Simulation summary

compound  space group  functional  remark  E_mix (ref. Sn3Si5 and Ge3Si5, both Pm) [meV/atom]
ordered Sn0.25Ge0.125Si0.625  Pm, No. 6  HSE06  doubtful: it includes the strain energy of another functional's geometry  7.503